Simulation summary

tetragonal NaAg2PS4 (#121) | r²SCAN | average volume per atom: 22.5 Å3/atom
tetragonal RuCoAl2 (#123) | PET-OMat-S (machine-learned potential) | average volume per atom: 12.7 Å3/atom